Computed values

When monoclinic Co1 Ni3 Si2 in P2_1/m ((001) biaxial strain, ε = +3.6%) is calculated with DFT-PBEsol, the lattice constant a is 5.126 Å, the lattice constant b is 3.783 Å, the lattice constant c is 6.793 Å, the density is 7.342 g/cm³, the mean distance to the nearest neighbour is 2.269 Å and the shortest distance from Si to its first shell of neighbours is 2.236 Å.